Calculated properties

DFT (r2SCAN) run on Aurivillius Bi2NbO5F (space group Pca2_1, No. 29) finished: average QTAIM atomic volume of Bi = 18.1 Å^3, average QTAIM atomic volume of Nb = 9.1 Å^3, average QTAIM atomic volume of O = 13.1 Å^3, average QTAIM atomic volume of F = 11.8 Å^3
DFT (r2SCAN) run on Sm2Ru3Sn5 (space group I-43m, No. 217) finished: average QTAIM atomic volume of Sm = 18.8 Å^3, average QTAIM atomic volume of Ru = 20.6 Å^3, average QTAIM atomic volume of Sn = 23.0 Å^3
DFT (r2SCAN) run on Mg6HfO8 (space group Fm-3m, No. 225) finished: average QTAIM atomic volume of Mg = 4.7 Å^3, average QTAIM atomic volume of Hf = 9.1 Å^3, average QTAIM atomic volume of O = 15.0 Å^3
r²SCAN+rVV10 run on Rb5CuO2Te (space group P4/mmm, No. 123) finished: average QTAIM atomic volume of Rb = 29.3 Å^3, average QTAIM atomic volume of Cu = 28.7 Å^3, average QTAIM atomic volume of O = 17.8 Å^3, average QTAIM atomic volume of Te = 61.7 Å^3
DFT (r2SCAN) run on LaAlSi (space group P-6m2, No. 187) finished: average QTAIM atomic volume of La = 23.9 Å^3, average QTAIM atomic volume of Al = 13.4 Å^3, average QTAIM atomic volume of Si = 32.1 Å^3
DFT (r2SCAN) run on Ca3Ru4Sn4 (space group I-43m, No. 217) finished: average QTAIM atomic volume of Ca = 15.6 Å^3, average QTAIM atomic volume of Ru = 21.9 Å^3, average QTAIM atomic volume of Sn = 30.1 Å^3
DFT (r2SCAN) run on Ca6Pd5Ag (space group Cmmm, No. 65) finished: average QTAIM atomic volume of Ca = 13.7 Å^3, average QTAIM atomic volume of Pd = 30.5 Å^3, average QTAIM atomic volume of Ag = 29.5 Å^3
r²SCAN+rVV10 run on TlHgGaCl4 (space group C2/m) finished: average QTAIM atomic volume of Tl = 31.7 Å^3, average QTAIM atomic volume of Hg = 41.1 Å^3, average QTAIM atomic volume of Ga = 10.9 Å^3, average QTAIM atomic volume of Cl = 33.6 Å^3
DFT (r2SCAN) run on Pd9CuBi2 (space group P4/mmm, No. 123) finished: average QTAIM atomic volume of Pd = 16.2 Å^3, average QTAIM atomic volume of Cu = 11.8 Å^3, average QTAIM atomic volume of Bi = 18.3 Å^3
DFT (r2SCAN) run on Ca2RhPt3Sn4 (space group P-4m2, No. 115) finished: average QTAIM atomic volume of Ca = 14.7 Å^3, average QTAIM atomic volume of Rh = 22.2 Å^3, average QTAIM atomic volume of Pt = 27.6 Å^3, average QTAIM atomic volume of Sn = 21.0 Å^3
DFT (r2SCAN) run on AgGe2BO6 (space group C2/c) finished: average QTAIM atomic volume of Ag = 22.0 Å^3, average QTAIM atomic volume of Ge = 7.5 Å^3, average QTAIM atomic volume of B = 1.2 Å^3, average QTAIM atomic volume of O = 14.6 Å^3
DFT (r2SCAN) run on Rb3La2InO6 (space group C2/m, No. 12) finished: average QTAIM atomic volume of Rb = 24.0 Å^3, average QTAIM atomic volume of La = 19.1 Å^3, average QTAIM atomic volume of In = 13.2 Å^3, average QTAIM atomic volume of O = 16.1 Å^3
r²SCAN+U run on Rb2CoF6 (space group Fm-3m, No. 225) finished: average QTAIM atomic volume of Rb = 24.6 Å^3, average QTAIM atomic volume of Co = 6.1 Å^3, average QTAIM atomic volume of F = 15.1 Å^3
DFT (r2SCAN) run on Y2Pd3AgAl4 (space group P-4m2, No. 115) finished: average QTAIM atomic volume of Y = 16.4 Å^3, average QTAIM atomic volume of Pd = 30.1 Å^3, average QTAIM atomic volume of Ag = 24.4 Å^3, average QTAIM atomic volume of Al = 9.9 Å^3
DFT (r2SCAN) run on Y4PtGa3 (space group Pmm2) finished: average QTAIM atomic volume of Y = 17.2 Å^3, average QTAIM atomic volume of Pt = 33.0 Å^3, average QTAIM atomic volume of Ga = 28.5 Å^3
DFT (r2SCAN) run on Y3IrGa3Sn2 (space group P-62m, No. 189) finished: average QTAIM atomic volume of Y = 16.5 Å^3, average QTAIM atomic volume of Ir = 25.8 Å^3, average QTAIM atomic volume of Ga = 18.6 Å^3, average QTAIM atomic volume of Sn = 32.6 Å^3
DFT (r2SCAN) run on Cu3Ag (space group P4/nmm, No. 129) finished: average QTAIM atomic volume of Cu = 12.0 Å^3, average QTAIM atomic volume of Ag = 15.8 Å^3
DFT (r2SCAN) run on Ca4Ni4Sn3 (space group Cmcm) finished: average QTAIM atomic volume of Ca = 15.2 Å^3, average QTAIM atomic volume of Ni = 20.4 Å^3, average QTAIM atomic volume of Sn = 33.2 Å^3
DFT (r2SCAN) run on Y4Cu3Zn (space group Pmmm, No. 47) finished: average QTAIM atomic volume of Y = 16.9 Å^3, average QTAIM atomic volume of Cu = 25.3 Å^3, average QTAIM atomic volume of Zn = 25.9 Å^3
r²SCAN+rVV10 run on FeTaNb2Se10 (space group Pm, No. 6) finished: average QTAIM atomic volume of Fe = 11.2 Å^3, average QTAIM atomic volume of Ta = 13.3 Å^3, average QTAIM atomic volume of Nb = 12.8 Å^3, average QTAIM atomic volume of Se = 25.9 Å^3
DFT (r2SCAN) run on ScRhPtCu (space group Pmmm, No. 47) finished: average QTAIM atomic volume of Sc = 9.3 Å^3, average QTAIM atomic volume of Rh = 17.4 Å^3, average QTAIM atomic volume of Pt = 19.9 Å^3, average QTAIM atomic volume of Cu = 12.1 Å^3
DFT (r2SCAN) run on B (space group P4_2/nnm, No. 134) finished: average QTAIM atomic volume of B = 7.7 Å^3
DFT (r2SCAN) run on Mn2CrGa (space group P4/mmm, No. 123) finished: average QTAIM atomic volume of Mn = 13.7 Å^3, average QTAIM atomic volume of Cr = 13.6 Å^3, average QTAIM atomic volume of Ga = 16.9 Å^3
DFT (r2SCAN) run on Zr6TiGa2 (space group P-62m, No. 189) finished: average QTAIM atomic volume of Zr = 19.1 Å^3, average QTAIM atomic volume of Ti = 22.5 Å^3, average QTAIM atomic volume of Ga = 26.2 Å^3